At the DFT-r2SCAN level, rhombohedral AgCsH₂ in R3̄c shows a net magnetic moment μ of 0.0 μB/atom.
At the r2SCAN0 level, low quartz (SiO₂) shows a net magnetic moment μ of 0.0 μB/atom.
According to r2SCAN+U, Ra3CoO5 in R3c has a density ρ of 7.76 g/cc and a formation energy ΔEcp relative to the most competing phases of 34 meV per atom.
According to DFT-PBE, hexagonal ZnNiHf in P6̄2m has a net magnetic moment μ of 0.0 μB/atom.
According to DFT-r2SCAN, orthorhombic FeWSi in Pnma (NM calculation) has a G of 138 GPa and an elastic modulus of 358 GPa.
According to DFT-r2SCAN, KPtSb in P63/mmc has a net magnetic moment μ of 0.0 μB/atom.
According to DFT-r2SCAN, tetragonal Ni₂Co₂GdB₄ in P4₂mc has a ΔEf of -0.4 eV/atom.
According to DFT-r2SCAN, hexagonal Sn₂KP₂ in P6₃/mmc has a G of 17 GPa and an elastic modulus of 44 GPa.